HSE06 + SOC predicts that holes in cubic WCaSr2O6 has a Seebeck coefficient (1e+18 cm⁻³ doping, 600 K) of 816 μV/K, a Seebeck coefficient (1e+19 cm⁻³ doping, 600 K) of 618 μV/K, a Seebeck coefficient (1e+20 cm⁻³ doping, 600 K) of 419 μV/K and a Seebeck coefficient (1e+21 cm⁻³ doping, 600 K) of 223 μV/K.